Simulation summary

According to PBE, yttrium tritelluride (No. 11) has a net magnetic moment μ of 0.00 μ_B/atom. At the r2SCAN level, LaCuSbF (P4/nmm) shows a net magnetic moment μ of 0.00 μ_B/atom. According to r2SCAN+U, Cs13Fe4O17 (P1) (remark: the magnetic order is undecided) has a net magnetic moment μ of 0.32 μ_B/atom. According to r2SCAN+rVV10, AgGdS2 (No. 109) has a net magnetic moment μ of 0.00 μ_B/atom. According to r2SCAN, CsZn2AlTe4 (No. 40) has a net magnetic moment μ of 0.00 μ_B/atom. According to r2SCAN+D4, AsCl2F (No. 11) has a net magnetic moment μ of 0.00 μ_B/atom. At the r2SCAN+rVV10 level, Ba2AsCl (No. 166) shows a net magnetic moment μ of 0.00 μ_B/atom. At the r2SCAN level, double perovskite Sr2MgOsO6 shows a net magnetic moment μ of 0.20 μ_B/atom. According to r2SCAN+U+rVV10, Be2MnO3 (No. 36) has a net magnetic moment μ of 0.00 μ_B/atom. According to r2SCAN, MnNi2Zn (No. 225) has a net magnetic moment μ of 1.25 μ_B/atom. According to r2SCAN, Ca3(PO4)2 (R-3m) has a net magnetic moment μ of 0.00 μ_B/atom. At the r2SCAN+rVV10 level, Ac2BiAs (No. 227) shows a net magnetic moment μ of 0.00 μ_B/atom. According to r2SCAN+rVV10, calcium fluoroberyllate (No. 141) has a net magnetic moment μ of 0.00 μ_B/atom. At the r2SCAN level, CsAgTe (No. 139) shows a net magnetic moment μ of 0.00 μ_B/atom. According to r2SCAN+U, SrFe2O4 (R32) has a net magnetic moment μ of 0.00 μ_B/atom. According to r2SCAN+rVV10, LiCdAlP2 (No. 115) has a net magnetic moment μ of 0.00 μ_B/atom.